Calculated properties

formula & space group & method & lowest zone-center optical phonon frequency (negative if imaginary) [cm⁻¹] \\
\hline
UNiCu4 & F-43m & DFT-PBEsol & 96.01 \\